gaseous Htriaz⁻, doublet, anion of: 1,3-diisopropyltriazene | ωB97X-D3(BJ) (remark: more diffuse functions might bind the anion more; the ion is at best metastable) | minimum Hirshfeld group charge q(CH₃) -0.08 e | highest Hirshfeld charge on any CH₃ group -0.05 e | minimum Hirshfeld group charge q(CH) -0.06 e | highest Hirshfeld charge on any CH group -0.03 e | lowest charge from Hirshfeld population analysis on any N site without bonds to H -0.30 e | max q_Hirshfeld(N not bonded to H) -0.23 e
hydroxylated α-cristobalite SiO₂(101) (single silanols, 4.9 OH/nm²), C atom (in C5H13O2Si; bonded to 3 H and O; one of 2 alike) of the adsorbed product of the step O-H* + Si(nPr)(OMe)3 → O-Si(nPr)(OMe)2* + MeOH, θ = 0.61 nm⁻² | r²SCAN on r²SCAN+rVV10 geometries (remark: the product may have lower forms) | atoms-in-molecules (AIM) charge on C in the ground state 0.49 e | Bader charge on core-ionised C, counting the hole's positive charge -0.56 e | adsorbate Bader electron gain in the core-hole state (overstates charge transfer) 0.08 | initial-state C 1s CLS range over like atoms (max − min) 0.12 eV
Cu interstitial in a-MgSiO₃, q = +1 e, averaged over the simulation cells | DFT (r2SCAN) (remark: a learned potential made the glass) | QTAIM charge of Cu at the start of migration 0.67 e | initial-state total magnetic moment for migration 0 Bohr magnetons | distance from Cu to its nearest atom at the start of migration 1.85 Å | distortion energy of the amorphous matrix in the initial state of migration 0.71 eV
amorphous In-Zn-O with In:Zn = 1:5, Zn atom (bonded to 4 O; 3.32 Å from the defect) at an O vacancy holding one H (charge +1; as H on metal; the missing O was bonded to 1 In and 4 Zn; nearest metals Zn at 1.8 Å, Zn at 2.2 Å, In at 2.2 Å, Zn at 2.6 Å and Zn at 2.7 Å) | HSE06 on r²SCAN geometries (remark: such values missed their lab check; a learned potential made the glass) | electric quadrupole interaction constant C_Q(⁶⁷Zn) -10.6 MHz
gallium monoarsenide, molybdenum replacing gallium (Mo_Ga), defect density 1e20 cm-3, +1 charge state, 2 unpaired spins, electron-phonon scattering not included | PBEsol (partly with r²SCAN force constants) + T-matrix and Boltzmann transport (remark: the same calculation in r2SCAN missed its lab check on dopants that give free carriers; the defect's scattering is probably a little low; leaves out scattering by the defect's spin or reorientation; from a small supercell, whose images affect the defect strongly) | κ_L (300 K, defect IFC perturbation only) 26.4 W/(m·K)
an O vacancy with added H near the interface of amorphous Al2O3 on amorphous SiO2, 0.6 Å into the amorphous Al2O3 from interface 1 | DFT (r2SCAN) (remark: one site in one model; one charge is only metastable; the passivant doesn't stay bonded at the defect; includes a wider rearrangement of the stack; its depth differs with its charge; the same calculation in HSE06 missed its lab check) | ε(+2/+1) − E_VBM, a-Al₂O₃ -2.11 eV
amorphous HfO₂ (6.7 F nm⁻²), reaction Hf(HCOO)2* + 2 F* → Hf vacancy + HfF2(HCOO)2(g) at a top Hf atom (originally bonded to 5 F and 1 O), A = 1.19 nm² per surface cell | RPBE//r²SCAN+rVV10 (remark: not checked against measurements; one patch of a glass that a learned potential made; the surface is metastable, as it has a lower form) | energy to desorb the etch product 2.07 eV
CH₃CH₂CH₃ on Si-terminated NbSi₂(101̄2) | rev-vdW-DF2 (remark: this method missed its lab check on binding energies) | harmonic free energy of adsorption at 10 Pa and 200 °C 0.75 eV | harmonic free energy of adsorption at 10 Pa and 300 °C 0.96 eV | harmonic free energy of adsorption at 10 Pa and 400 °C 1.17 eV
amorphous phase of In-Ga-Zn-O with 4:2:3 cation stoichiometry, O atom (bonded to 2 In, 1 Ga and 1 Zn; 3.19 Å from the defect) at an O vacancy (charge 0; the missing O was bonded to 2 In, 1 Ga and 1 Zn; nearest metals In at 1.7 Å, Zn at 1.9 Å, In at 2.5 Å, Ga at 2.6 Å and Zn at 3.5 Å) | HSE06 on r²SCAN geometries (remark: such values missed their lab check; a learned potential made the glass; it may ionize in a larger cell; the sign means little, as η is near 1) | C_Q(¹⁷O) -1.94 MHz
ZrO₂:Ti (Pca2₁, Ti on 25% of cation sites), unstressed, disorder represented by a single Zr₂₄Ti₈O₆₄ quasirandom cell | DFT (r2SCAN) (remark: not checked against measurements) | a-axis lattice constant 5.406 Å | b 4.983 Å | c-axis length 5.062 Å
hcp-Ru Σ7 (0001) twist GB with C at the boundary, interstitial solute, areal density 0.75 nm⁻² | DFT (r2SCAN) (remark: the solute changed the boundary's structure) | minimum C–Ru separation 2.04 Å | Bader-analysis charge state of the carbon solute (negative = electrons gained) -0.87 e | expansion normal to the boundary relative to the clean boundary 0.05 Å
the gas-phase reaction Hf(NEt2)4 → HfH(NEt2)3 + EtN=CHMe | r²SCAN-D4//PBE0-D3(BJ) (remark: not checked against measurements; the saddle lies below the separated products) | ΔH‡_298K for a single step 157.3 kJ/mol
gas-phase reaction GaH2(CF3) → GaH2 + CF3 | a collision-limit estimate on CCSD(T)//PBE0-D3(BJ) (remark: not checked against measurements) | log10 k_∞ (s⁻¹), upper bound, 200 °C -16.8 | log10 k_∞ (s⁻¹), upper bound, 300 °C -10.8 | log10 k_∞ (s⁻¹), upper bound, 400 °C -6.7
conversion of surface-bound Me-amd and CH₃CH₂OH into surface-bound HMe-amd and CH₃CH₂O on iridium (111), HMe-amd: N,N'-dimethylacetamidine, Me-amd: N,N'-dimethylacetamidinate | rev-vdW-DF2 (remark: not checked against measurements) | surface reaction energy ΔE, each adsorbate in its own cell 0.24 eV
Ga-substituted wurtzite Al₀.₆₇Sc₀.₃₃N (16.7% cation-site substitution), cell and ions relaxed to zero stress, one Al₂₄Sc₁₆Ga₈N₄₈ SQS cell, single ferroelectric domain | DFT (LDA) (remark: not checked against measurements) | elastic stiffness C11 305 GPa | elastic stiffness C12 157 GPa | elastic stiffness C13 138 GPa | elastic stiffness C33 200 GPa | elastic stiffness C44 94 GPa
transition state of the gas-phase abstraction Ti(N(CH3)2)3Cp + H → Ti(CH3NCH2)(N(CH3)2)2Cp + H2, on the doublet potential energy surface | ωB97X-D3(BJ) | d(C–H) of the breaking bond 1.21 Å | Mayer bond order of the scissile carbon–hydrogen bond 0.71 | H···H distance (forming bond) 1.19 Å | Mayer bond-order index for the developing H-H bond 0.23
gaseous MoH((CH3)3CN)2(N(CH3)2) | ωB97X-D3(BJ) | electric dipole moment 2.24 D
P-doped Si₃Ge (P-4m2, 1.56% of Ge sites substituted, 1.9×10²⁰ cm⁻³), ordered alloy, neutral dopants in a periodic supercell, undoped r2SCAN lattice parameters, without SOC | DFT (r2SCAN) (remark: the same calculation in HSE06 missed its lab check) | Drude effective mass of the dopant-free host with as many conduction electrons, modelled with rigid bands 0.450 mₑ | bare plasma frequency ω_p of the pristine host under rigid-band n-type doping to the same carrier density 0.759 eV
SiMe2(NMe2)2 adsorbed on bare α-MoO3(010), coverage 0.77 per nm², reacted: split into SiC5H15N2 (on Mo and O) and CH3O (with O from the surface, unbound), 1 Si-C bond opened | r²SCAN+rVV10 (remark: not checked against measurements; other products may be lower) | reactive adsorption energy E_ads vs. gas-phase adsorbate (more negative = stronger binding) -1.30 eV
a-InGaZnO₄ at a low density of 4.75 g/cm³, O atom (bonded to 1 In and 2 Ga; to 2 In and 2 Ga without the defect; 3.39 Å from the defect) at an O vacancy holding one H (charge -1; as H on metal; the missing O was bonded to 1 In, 1 Ga and 1 Zn; nearest metals In at 2.0 Å, Zn at 2.0 Å, Ga at 2.0 Å, Ga at 3.0 Å and Zn at 3.7 Å) | DFT (r2SCAN) (remark: such values missed their lab check; a learned potential made the glass; it may ionize in a larger cell; metals trap two of the electrons, and in HSE06 such forms are almost never as stable as charge +1) | C_Q(¹⁷O) 4.73 MHz | electric field gradient asymmetry parameter 0.12
coherent interface of Rh(111) with Ru(0001), 1:1 coincidence cell, rotation angle 0°, Ru strained by -0.6% and -0.6% | RPBE (remark: the same calculation in r2SCAN missed its lab check; an idealized interface) | interfacial adhesion energy 4.24 J/m2
monolayer PtSe2 on a polar monolayer of α-In2Se3-type Ga2Se3, 1×1 on 1×1 cells, the polar layer strained to fit, the polar layer's dipole towards PtSe2, which lies on its fourfold side | HSE06-D3(BJ) on r²SCAN+rVV10 geometries (remark: not checked against measurements) | voltage of the top-side vacuum with respect to the bottom-side vacuum 1.210 V
bulk ZnO (P63mc) in which molybdenum occupies 2.78% of the zinc positions (impurity density 1.2×10²¹ cm⁻³), ordered neutral dopants, r2SCAN lattice parameters of the pristine host, site symmetry 3m, spin-orbit coupling neglected | TASK on r²SCAN geometries (remark: the same calculation in HSE06 missed its lab check; dopant states pin the Fermi level, so the carrier count is an estimate) | band-filling shift of the absorption edge for as many electrons in the rigid bands of the dopant-free host 1.694 eV | Drude effective mass of the dopant-free host with as many conduction electrons, modelled with rigid bands 0.522 mₑ | bare plasma frequency ω_p of the pristine host under rigid-band n-type doping to the same carrier density 2.30 eV
amorphous phase of In-Ga-Zn-O with 5:1:6 cation stoichiometry, O atom (bonded to 1 In, 1 Ga and 1 Zn; to 2 In, 1 Ga and 1 Zn without the defect; 2.60 Å from the defect) at an O vacancy holding two H (charge +2; as one H on metal and a hydroxyl; the missing O was bonded to 2 In and 1 Ga; nearest metals Ga at 1.7 Å, In at 2.1 Å, Zn at 3.2 Å, In at 3.3 Å and Zn at 3.4 Å) | HSE06 on r²SCAN geometries (remark: such values missed their lab check; a learned potential made the glass) | C_Q(¹⁷O) 4.71 MHz